At the vdW-DF2 level, CaPdIn5 (P4/mmm, tetragonal) shows an electronic DOS in a window of about ±0.4 eV centered on the Fermi energy of 0.379 states/eV per atom. According to hybrid DFT (HSE06), Zn2Ge2P3As (C2) (remark: doubtful) has an electron effective mass m* of 0.35 m0. According to optB86b-vdW, a neutral Al-on-Rh antisite in RhPdCuAl (F-43m, cubic) (32-atom host supercell, chemical potentials taken from the elemental phases) (remark: doubtful: it includes the strain energy of another functional's geometry) has an E_f of 0.98 eV. At the hybrid DFT (HSE06) level, Cu substituting for Ag in AgBC4N4 (P-43m) (1 in 4) (remark: doubtful: it includes the strain energy of another functional's geometry) shows a substitution energy E_sub of -0.66 eV. According to DFT-PBEsol, the (110) surface of Ge2Si3 (C2/c) (4.7 Å film, hydrogen-capped) has an ionisation energy of 5.29 eV. According to MACE-MPA-0 (machine-learned potential), CdHg2Zn3Se6 (Pmm2, orthorhombic) has a V/N of 27.0 Å³/atom. At the DFT (r2SCAN) level, Sn substituting for Ge in YFeGe (I4/mmm, tetragonal) (1 out of 10) (remark: doubtful: it relaxed to a cell whose proportions differ from the given one's by over 8%) shows an electronic DOS in a window of about ±0.4 eV centered on the Fermi energy of 0.612 states/eV per atom, a degree of spin polarisation around E_F of -33.53 %, a total magnetic moment per cell of 21.03 Bohr magnetons and a maximum local spin moment of 2.849 Bohr magnetons. According to DFT (r2SCAN), N substituting for O in BaB2GeO6 (R-3) (1 in 24) has a theoretical electronic gap between occupied and empty levels of 2.184 eV. According to HISS, a (11-20) slab of SrNiF6 (R-3m, rhombohedral) (10.7 Å thick layer) has a theoretical band gap of 4.61 eV. At the HISS level, the (101) surface of Ti4MoN4 (I4/m) (10.7 Å film) shows a theoretical band gap of 0.00 eV. According to DFT (r2SCAN), a neutral H interstitial in Ba2Rh (P-3m1) (36-atom cell) has a max. displacement of host atoms of 0.962 Å. At the DFT (r2SCAN) level, a (110) slab of Sc4PdGa3 (P4/mmm, tetragonal) (4.7 Å thick layer) shows a specific surface energy of 1.31 J m⁻². At the DFT (r2SCAN) level, the (100) surface of ScNi2B2C (I4/mmm) (10.0 Å film) shows an average nearest-neighbour interatomic distance of 1.802 Å, a z_max − z_min of the slab's atomic positions of 8.503 Å and a minimum interatomic distance of 1.442 Å. At the mBEEF level, Ti2Pd5 (P-1) shows an electronic DOS in a window of about ±0.4 eV centered on the Fermi energy of 0.663 states/eV per atom. According to BEEF-vdW, Se substituting for O (next to 4 Ta) in Mg3Ta6O11 (P-3m1, trigonal) (1 out of 22) (remark: doubtful: it includes the strain energy of another functional's geometry) has a substitution energy E_sub of 6.19 eV. According to hybrid DFT (HSE06), Ge substituting for Si in Ti3Si (Cmcm, orthorhombic) (1 out of 8) (remark: doubtful: the cells may differ in a second way, such as a distortion that only some of them made, so their differences needn't come from the stated change) has an electronic DOS in a window of about ±0.4 eV centered on the Fermi energy of 0.533 states/eV per atom.